[HSE12s] Li₂MgSnS₄ (#82), cell parameters taken from Li₂MgGeS₄: calculated smallest direct gap = 3.842 eV